DFT results

Task: estimate the r2SCAN result for Zr2TiGaC [No. 63].
Answer: mean nearest-neighbour (NN) distance of zirconium for a coordination number of 2 2.273 Å

Q: What does r2SCAN give for VMo2CrN4(11-20) surface [No. 156] (6.9 Å thick layer)?
A: The E_surf is 2.81 J/m2.

Task: estimate the PET-OMAD-S (machine-learned potential) result for a 2D sheet of TiMo2S6 [No. 8] (1L nanosheet) (remark: doubtful: it includes the strain energy of another functional's geometry).
Answer: heat of formation -1.03 eV atom⁻¹

Q: What does revM06 give for iron at the gallium position (Fe_Ga) (site 1 of 3) in Ga7AlAs8 [No. 42] (substitution level 1/21)?
A: The calculated largest energy gap near the Fermi level is 2.869 eV, the calculated E_gap (HOMO-LUMO) is 2.869 eV, the net spin magnetic moment per cell is 5 μB and the largest single-site spin moment (m_max) is 3.826 μB.

Q: What does HSE06+D3(BJ) give for a 2D sheet of In3GaSe3S [No. 6] (2L) (remark: doubtful)?
A: The E_vac − E_VBM is 6.04 eV.

Task: estimate the r2SCAN result for nitrogen at the oxygen position (N_O) in barium zinc oxysulfide [No. 156] (substitution level 1/9).
Answer: ΔE_sub 5.44 eV

Task: estimate the LDA result for tungsten at the nickel position (W_Ni) in nickel aluminate [No. 141] (substitution level 1/4) (remark: doubtful: it includes the strain energy of another functional's geometry).
Answer: ΔE_sub 1.49 eV

Task: estimate the r²SCAN+rVV10 result for a neutral tantalum antisite on the niobium site (Ta_Nb) (6-fold site) in TaNbN2 [No. 150] (36-site supercell).
Answer: density of electronic states g(E) within roughly 0.4 eV on either side of the Fermi level 0.111 states/eV per atom

Q: What does r2SCAN give for YNbAsO(100) surface [No. 129] (5.9 Å thick layer)?
A: The mean NN distance is 2.375 Å, the film thickness measured between the outermost atomic centers is 4.210 Å and the shortest interatomic distance is 2.146 Å.

Q: What does r2SCAN give for aluminum at the zinc position (Al_Zn) (site 1 of 2) in CdZn2Se3 [No. 156] (substitution level 1/8)?
A: The ΔE_sub is 0.98 eV.

Q: What does r²SCAN+rVV10 give for Sc2NO [No. 15]?
A: The calculated energy band gap is 0.00 eV.

Task: estimate the HLE17 result for Ti3PdAl2(100) surface [No. 65] (3.8 Å thick layer).
Answer: work function 4.28 eV

Task: estimate the r²SCAN+SOC result for chlorine at the phosphorus position (Cl_P) in V3P [No. 223] (substitution level 1/8).
Answer: ΔE_sub 4.10 eV

Q: What does PBEsol give for In5P4As(11-20) surface [No. 166] (3.9 Å thick layer)?
A: The E_surf is 0.59 J/m2.

Task: estimate the r2SCAN result for lithium at the copper position (Li_Cu) (9-fold site) in Zr3Cu4Ge2 [No. 157] (substitution level 1/12).
Answer: ΔE_sub 0.73 eV

Task: estimate the rev-vdW-DF2 result for a neutral As interstitial in SrRh6SiAs3 [P-6m2] (33-atom cell).
Answer: density of electronic states g(E) within roughly 0.4 eV on either side of the Fermi level 0.462 states/eV per atom